Simulation summary

Within MACE-MPA-0 (machine-learned potential), a neutral Sn vacancy defect (Vac_Sn) in monoclinic GeSnO4 (P21/c, #14) (36 atoms per supercell, pure elements as reference) is found to have an E_f of 10.75 eV.
CsTlSnCl6 (F-43m) was studied in PET-OMAD-S (machine-learned potential) (remark: doubtful: the cell and its end members may not have kept one structure), where its ΔE_mix vs. Fm-3m Tl2SnCl6 and Fm-3m Cs2SnCl6 equals 5.518 meV per atom.
The (10-10) surface of NaLaTe2 (R-3m) (4.0 Å film) was studied in DFT-PBEsol, where its conduction band minimum below the vacuum level equals 3.86 eV.
The (11-20) surface of NiPt (P-6m2) (8.0 Å film) was studied in DFT-PBEsol, where its surface formation energy equals 2.28 J m⁻².